{"compound": "Fr2KAm2Si4O14", "space_group": "Cmmm", "method": "r2SCAN meta-GGA", "magnetization [T]": 0.28, "degree of spin polarisation at the Fermi energy [%]": 100}
{"compound": "Nb2Co12P7", "space_group": "P-6", "method": "r2SCAN meta-GGA", "magnetization [T]": 0.49, "degree of spin polarisation at the Fermi energy [%]": 3}
{"compound": "MnPdCu4", "space_group": "C2/m", "method": "r2SCAN meta-GGA", "magnetization [T]": 0.69, "degree of spin polarisation at the Fermi energy [%]": -17}
{"compound": "SrLaCoFeO6", "space_group": "Cm", "method": "r²SCAN+U", "magnetization [T]": 0.61}
{"compound": "Sr5Sn3F", "space_group": "I4/mcm", "method": "r2SCAN meta-GGA", "magnetization [T]": 0.035, "degree of spin polarisation at the Fermi energy [%]": -43}
{"compound": "Ca2Co4Ge3P", "space_group": "P4mm", "method": "r2SCAN meta-GGA", "magnetization [T]": 0.074, "degree of spin polarisation at the Fermi energy [%]": 19}
{"compound": "V5Mo4Co", "space_group": "P4/mmm", "method": "r2SCAN meta-GGA", "magnetization [T]": 0.12, "degree of spin polarisation at the Fermi energy [%]": 24}
{"compound": "TiFe4Ga", "space_group": "F-43m", "method": "r2SCAN meta-GGA", "magnetization [T]": 1.10, "degree of spin polarisation at the Fermi energy [%]": 33}
{"compound": "Bi2CoRhO6", "space_group": "P21/c", "method": "r²SCAN+U", "magnetization [T]": 0.19, "degree of spin polarisation at the Fermi energy [%]": 70}
{"compound": "AgCuSbO4", "space_group": "Imma", "method": "r²SCAN+U", "magnetization [T]": 0.13}
{"compound": "ScNbGe", "space_group": "P4/nmm", "method": "r2SCAN meta-GGA", "magnetization [T]": 0.13, "degree of spin polarisation at the Fermi energy [%]": 26}
{"compound": "Sc6ZnAs2", "space_group": "P-62m", "method": "r2SCAN meta-GGA", "magnetization [T]": 0.39, "degree of spin polarisation at the Fermi energy [%]": 60}